Simulation summary

Formula; Space group; System; Theory; Remark; Result
α-Al2O3; R-3c; interstitial Cu, charge +3, spin 1, about S6 symmetry, nucleus: O with 4 Al at 1.91 to 2.12 Å and 1 Cu at 1.92 Å, 1.92 Å from the atom with the most spin, mean of 6 alike; DD-PBE0 on HSE06 geometries; -; "Fermi contact hyperfine coupling a_iso of ¹⁷O -19.8 MHz; anisotropic ¹⁷O hyperfine coupling constant b (A∥ = a + 2b) -14.7 MHz; ¹⁷O quadrupole coupling constant -3.44 MHz; N↑ − N↓ in the atom's Voronoi cell 0.152 electrons"
alpha-quartz SiO2; P3221; Al on Si's site next to N on O's site, charge +1, spin 1/2, about C1 symmetry, nucleus: O with 1 N at 1.34 Å and 1 Si at 1.73 Å, 1.34 Å from the atom with the most spin; r²SCAN on HSE06 geometries; in a test radical the isotropic part was over 25% off the all-electron value; "Fermi contact hyperfine coupling a_iso of ¹⁷O -46.4 MHz; anisotropic ¹⁷O hyperfine coupling constant b (A∥ = a + 2b) -47.9 MHz"
monoclinic HfO2; P21/c; Si on Hf's site, charge -1, spin 1/2, about C1 symmetry, nucleus: O with 3 Hf at 2.07 to 2.13 Å, 2.76 Å from the atom with the most spin; DD-PBE0 on HSE06 geometries; -; "Fermi contact hyperfine coupling a_iso of ¹⁷O -45.3 MHz; anisotropic ¹⁷O hyperfine coupling constant b (A∥ = a + 2b) -4.75 MHz; ¹⁷O quadrupole coupling constant 0.90 MHz; N↑ − N↓ in the atom's Voronoi cell 0.052 electrons"